At the r²SCAN level, YZr3Ir2 (space group Pmc2_1, #26) shows a net magnetic moment of 0.00 μB/atom.